Computed values

DFT (r2SCAN) run on Ni₄YCa (No. 216) finished: bulk modulus = 115 GPa
r2SCAN+rVV10 run on Al₂GaTe₃ (No. 12) finished: bulk modulus = 22 GPa
r2SCAN+rVV10 run on ordered CaSe₀.₈S₀.₂ (No. 71) finished: bulk modulus = 56 GPa
DFT (r2SCAN) run on Cu3AsS4 (I-42m) finished: bulk modulus = 82 GPa
DFT (r2SCAN) run on Zn₄PtTi₅ (No. 123) finished: bulk modulus = 130 GPa
DFT (r2SCAN) run on Sr6ZnRu2O12 (C2/m) finished: bulk modulus = 124 GPa
DFT (r2SCAN) run on Ga₃ZnSc₃ (No. 12) finished: bulk modulus = 87 GPa
DFT (r2SCAN) run on LaPdZn4 (Pmma) finished: bulk modulus = 77 GPa
DFT (r2SCAN) run on ordered Ca₄As₀.₅P₂.₅ (No. 82) finished: bulk modulus = 52 GPa
r2SCAN+rVV10 run on C₄H₆AgN₃O₃S (No. 2) finished: bulk modulus = 20 GPa
DFT (r2SCAN) run on bixbyite-type Tm₂S₃ finished: bulk modulus = 74 GPa
r2SCAN+rVV10 run on CsI₂Br (No. 62) finished: bulk modulus = 12 GPa
DFT (r2SCAN) run on Ga₂PtRhSr (No. 119) finished: bulk modulus = 87 GPa
DFT (r2SCAN) run on Pt₃Pd₃Hf₂ (No. 47) finished: bulk modulus = 223 GPa
DFT (r2SCAN) run on Rh₂CsAs₂ (No. 139) finished: bulk modulus = 52 GPa
DFT (r2SCAN) run on InSm₂Ge₂ (No. 127) finished: bulk modulus = 71 GPa
DFT (r2SCAN) run on GdB₂ (No. 191) finished: bulk modulus = 150 GPa
DFT (r2SCAN) run on Al₂YSi₂ (No. 164) finished: bulk modulus = 83 GPa
DFT (r2SCAN) run on Ti5In6 (Immm) finished: bulk modulus = 84 GPa
r2SCAN+rVV10 run on ordered Ba₀.₅Sr₀.₅RhGe (No. 99) finished: bulk modulus = 33 GPa
DFT (r2SCAN) run on Pd₆ScLa (No. 123) finished: bulk modulus = 135 GPa
DFT (r2SCAN) run on La₅Si₃N (No. 140) finished: bulk modulus = 54 GPa
DFT (r2SCAN) run on Rb₂UO₂Cl₄·2H₂O (No. 2) finished: bulk modulus = 15 GPa
DFT (r2SCAN) run on Ga₆TiSc (No. 123) finished: bulk modulus = 94 GPa
DFT (r2SCAN) run on AlAu₄Ca₂Si₃ (No. 115) finished: bulk modulus = 102 GPa
DFT (r2SCAN) run on CoFe₃La₂ (No. 166) finished: bulk modulus = 82 GPa
r2SCAN+U run on Cu2FeScO4 (P-3m1) finished: bulk modulus = 154 GPa
r2SCAN+rVV10 run on Ba3NiAu (C2/m) finished: bulk modulus = 15 GPa
DFT (r2SCAN) run on CdCu₂Ca₅ (No. 140) finished: bulk modulus = 31 GPa
DFT (r2SCAN) run on Rh₅MoMg₄ (No. 123) finished: bulk modulus = 146 GPa
DFT (r2SCAN) run on ZnAgMg₆Sr₂ (No. 166) finished: bulk modulus = 34 GPa
DFT (r2SCAN) run on In₂Ni₉V (No. 123) finished: bulk modulus = 193 GPa